Simulation summary

Within DD-RSH-CAM, interstitial W in diamond-cubic Ge (Fd-3m) (remark: an unsure finite-size correction; a lower state may be missing; this method missed its lab check on levels) is found to have a zero phonon line (hole capture at charge 0) of 0.42 eV, a relaxation energy (hole capture at charge 0) of 0.47 eV, a mean phonon energy (hole capture at charge 0) of 12 meV, a lower bound on the Huang Rhys factor (hole capture at charge 0) of 38.0 and a classical barrier to nonradiative capture (hole capture at charge 0) of 0.00 eV.
Within DD-RSH-CAM, tantalum at the aluminum position (Ta_Al) in zincblende AlSb is found to have a zero phonon line (electron capture at charge +1) of 1.47 eV, a relaxation energy (electron capture at charge +1) of 0.09 eV, an emission peak if radiative (electron capture at charge +1) of 1.38 eV and an emission width at 300 K (electron capture at charge +1) of 0.16 eV.
Within DD-RSH-CAM, niobium at the zirconium position (Nb_Zr) in tetragonal ZrO₂ (remark: this method missed its lab check on levels) is found to have a zero phonon line (hole capture at charge 0) of 4.65 eV, a relaxation energy (hole capture at charge 0) of 1.26 eV, a mean phonon energy (hole capture at charge 0) of 73 meV, a lower bound on the Huang Rhys factor (hole capture at charge 0) of 17.2, a classical barrier to nonradiative capture (hole capture at charge 0) of 2.29 eV and an emission peak if radiative (hole capture at charge 0) of 3.39 eV.
Within DD-RSH-CAM, selenium at the oxygen position (Se_O) in B1 MgO is found to have a zero phonon line (electron capture at charge +1) of 6.37 eV, a relaxation energy (electron capture at charge +1) of 1.14 eV, a mean phonon energy (electron capture at charge +1) of 72 meV, a lower bound on the Huang Rhys factor (electron capture at charge +1) of 15.7, a classical barrier to nonradiative capture (electron capture at charge +1) of 6.04 eV and an emission peak if radiative (electron capture at charge +1) of 5.24 eV.
Tungsten at the hafnium position (W_Hf) in HfZrO₄ (P2₁) (atomically ordered alloy) was studied in DD-RSH-CAM, where its zero phonon line (hole capture at charge +1) equals 3.61 eV, its relaxation energy (hole capture at charge +1) equals 1.07 eV, its mean phonon energy (hole capture at charge +1) equals 77 meV, its lower bound on the Huang Rhys factor (hole capture at charge +1) equals 14.0, its classical barrier to nonradiative capture (hole capture at charge +1) equals 1.50 eV and its emission peak if radiative (hole capture at charge +1) equals 2.54 eV.
Within r2SCAN with HSE06 band edges, platinum at the silicon position (Pt_Si) in GeSi₃ (P4̄m2) (ordered alloy, 1c site with 4 Si nearest neighbors at an average distance of 2.36 Å) (remark: this method missed its lab check on levels) is found to have a zero phonon line (electron capture at charge +1) of 0.59 eV.
Mo on Al's site in MgAl2O4 spinel (Fd-3m) was studied in HSE06 hybrid DFT, where its zero phonon line (electron capture at charge +1) equals 3.92 eV, its relaxation energy (electron capture at charge +1) equals 1.11 eV, its mean phonon energy (electron capture at charge +1) equals 90 meV, its lower bound on the Huang Rhys factor (electron capture at charge +1) equals 12.3, its classical barrier to nonradiative capture (electron capture at charge +1) equals 1.79 eV and its emission peak if radiative (electron capture at charge +1) equals 2.82 eV.
Within HSE06 hybrid DFT, Ba on Si's site in 4H-SiC (P63mc) (on the 2a site with 4 C neighbours at a mean 1.88 Å) is found to have a zero phonon line (electron capture at charge 0) of 1.69 eV, a relaxation energy (electron capture at charge 0) of 0.40 eV, a mean phonon energy (electron capture at charge 0) of 70 meV, a lower bound on the Huang Rhys factor (electron capture at charge 0) of 5.7, a classical barrier to nonradiative capture (electron capture at charge 0) of 1.03 eV and an emission peak if radiative (electron capture at charge 0) of 1.29 eV.
Silver at the silicon position (Ag_Si) in α-Si₃N₄ (P31c) (6c site, 4-fold coordinated by nitrogen, average site–N distance 1.74 Å) was studied in HSE06 hybrid DFT, where its zero phonon line (hole capture at charge -3) equals 3.42 eV, its relaxation energy (hole capture at charge -3) equals 0.95 eV, its mean phonon energy (hole capture at charge -3) equals 67 meV, its classical barrier to nonradiative capture (hole capture at charge -3) equals 1.62 eV, its emission peak if radiative (hole capture at charge -3) equals 2.48 eV and its emission width at 300 K (hole capture at charge -3) equals 0.64 eV.
Phosphorus at the tungsten position (P_W) in 2H-WS₂ (P6₃/mmc) was studied in HSE06 hybrid DFT (remark: this method missed its lab check on levels), where its zero phonon line (electron capture at charge 0) equals 1.28 eV, its relaxation energy (electron capture at charge 0) equals 0.03 eV, its emission peak if radiative (electron capture at charge 0) equals 1.24 eV and its emission width at 300 K (electron capture at charge 0) equals 0.10 eV.
Within DD-RSH-CAM, nitrogen at the fluorine position (N_F) in fluorite CaF₂ is found to have a zero phonon line (electron capture at charge +1) of 7.29 eV, a relaxation energy (electron capture at charge +1) of 6.39 eV, a mean phonon energy (electron capture at charge +1) of 71 meV, a lower bound on the Huang Rhys factor (electron capture at charge +1) of 90.4 and a classical barrier to nonradiative capture (electron capture at charge +1) of 0.03 eV.
Within DD-RSH-CAM, the boron interstitial (Bᵢ) in α-AlF₃ (remark: a lower state may be missing; this method missed its lab check on levels) is found to have a zero phonon line (hole capture at charge 0) of 9.60 eV, a relaxation energy (hole capture at charge 0) of 2.71 eV, a mean phonon energy (hole capture at charge 0) of 102 meV, a classical barrier to nonradiative capture (hole capture at charge 0) of 4.37 eV, an emission peak if radiative (hole capture at charge 0) of 6.89 eV and an emission width at 300 K (hole capture at charge 0) of 1.26 eV.